DFT results

When fourfold vacancy beside Zr and Mg in polar HfO2 at Δμ(O) = −2 eV is calculated with VASP (PBEsol, Makov-Payne), the thermodynamic trap depth for the first electron is 1.20 eV, the defect relaxation energy for the first captured electron is 1.06 eV and the effective Hubbard U of the defect is 0.369 eV.